DFT results

## lautite (CuAsS) (Pnma), (001) face, 8.0 Å film
PET-MAD-S 1.6 (machine-learned potential) results
surface formation energy: 1.11 J/m2

## Pb3SSe2 (Immm), (100) face, 4.3 Å film
MACE-MPA-0 (machine-learned potential) results
surface formation energy: 0.17 J/m2

## yttrium lutetium vanadium oxide (YLuV2O8) (I-4m2), (100) face, 3.6 Å film
PET-MAD-S 1.6+D3(BJ) (machine-learned potential) results
surface formation energy: 0.88 J/m2

## Na3LiS4 (P-6m2), (11-20) surface, 6.5 Å film
SevenNet-l3i5 (machine-learned potential) results
surface formation energy: 0.32 J/m2

## rutile RuO2, (100) face, 6.7 Å film
MACE-MPA-0 (machine-learned potential) results
surface formation energy: 1.33 J/m2

## HfTiO4 (I-4m2), (100) surface, 3.9 Å film
PET-OMat-S (machine-learned potential) results
surface formation energy: 0.64 J/m2

## intermetallic LiMg2Sn (Cm), (010) face, 6.5 Å film
PET-OMat-S (machine-learned potential) results
surface formation energy: 0.53 J/m2

## ε-FeSi-type NiSi, (001) face, 4.5 Å film
PET-OMAD-S (machine-learned potential) results
surface formation energy: 1.11 J/m2

## In2BAs3 (P3m1), (11-20) face, 6.0 Å film
DFT-PBEsol results
surface formation energy: 0.22 J/m2

## aluminum gallium phosphide (AlGaP2) (P3m1), (11-20) face, 9.7 Å film
MS2 results
remark: doubtful: it includes the strain energy of another functional's geometry
surface formation energy: 0.87 J/m2

## wurtzite InN (P63mc), (11-20) surface, 7.1 Å film
revPBE+D3(BJ) results
remark: doubtful: it includes the strain energy of another functional's geometry
surface formation energy: 1.64 J/m2

## rhombohedral Bi (R-3m), (11-20) face, 13.7 Å film
DFT-PBE results
surface formation energy: 0.38 J/m2
lab value: Bi (phase not stated): mean surface energy = 0.55 J/m² (523 K)

## WN (P63/mmc), (10-10) surface, 9.8 Å film
PET-MAD-S 1.6 (machine-learned potential) results
surface formation energy: 0.95 J/m2

## Si3C2Ge (C222_1), (110) face, 9.1 Å film
DFT-PBEsol results
surface formation energy: 1.37 J/m2

## CaF2-type NiSi2, (111) face, 12.5 Å film
LDA (VWN) results
remark: doubtful: it includes the strain energy of another functional's geometry
surface formation energy: 1.28 J/m2

## cubic BP, (110) face, 6.4 Å film
r2SCAN+rVV10 results
surface formation energy: 2.29 J/m2

## hafnium sulfide (Hf2S) (P6_3/mmc), (10-10) face, 8.8 Å film
DFT-PBEsol results
remark: doubtful: it includes the strain energy of another functional's geometry
surface formation energy: 2.34 J/m2

## HFeSe2 (Pnma), (100) face, 17.9 Å film
DFT-PBEsol results
remark: doubtful
surface formation energy: 0.56 J/m2

## magnesium telluride (MgTe) (P6_422), (10-10) face, 14.2 Å film
DFT-r2SCAN results
surface formation energy: 0.42 J/m2

## Mo, (001) face, 9.4 Å film
PET-OMat-S (machine-learned potential) results
surface formation energy: 3.14 J/m2
lab value: Mo (Im-3m): mean surface energy = 2.6 J/m²

## WC-type VN, (11-20) face, 8.2 Å film
RPBE results
remark: doubtful: it includes the strain energy of another functional's geometry
surface formation energy: 2.99 J/m2

## zirconium titanium nickel silicide (ZrTiNiSi3) (Amm2), (010) face, 3.7 Å film
PET-OMat-S (machine-learned potential) results
surface formation energy: 1.50 J/m2

## gallium aluminum arsenide (Ga2AlAs3) (Imm2), (010) face, 18.3 Å film
PW91 results
remark: doubtful: it includes the strain energy of another functional's geometry
surface formation energy: 0.59 J/m2

## cobalt vanadium selenide (CoV2Se4) (C2/m), (010) face, 8.3 Å film
DFT-PBEsol results
surface formation energy: 0.90 J/m2

## zinc-blende BN, (110) face, 7.7 Å film
DFT (LDA) results
remark: doubtful: it includes the strain energy of another functional's geometry
surface formation energy: 3.40 J/m2

## lanthanum yttrium lutetium oxide (LaY2LuO6) (P3m1), (11-20) face, 7.4 Å film
DFT-PBEsol results
surface formation energy: 1.26 J/m2

## LaSO (Cmce), (110) face, 10.7 Å film
DFT-PBEsol results
surface formation energy: 0.96 J/m2

## Si2CGe (R3m), (11-20) face, 6.9 Å film
DFT-PBE results
surface formation energy: 0.54 J/m2

## orthorhombic BaCl2, (010) face, 9.4 Å film
DFT-r2SCAN results
surface formation energy: 0.32 J/m2

## cubic PtBi2, (001) face, 10.3 Å film
DFT-PBE results
surface formation energy: 0.45 J/m2

## magnesium tin nitride (MgSnN2) (R3m), (11-20) face, 5.1 Å film
MACE-MPA-0 (machine-learned potential) results
surface formation energy: 1.43 J/m2

## vanadium boride (V3B4) (Immm), (100) face, 5.9 Å film
DFT (LDA) results
remark: doubtful: it includes the strain energy of another functional's geometry
surface formation energy: 4.46 J/m2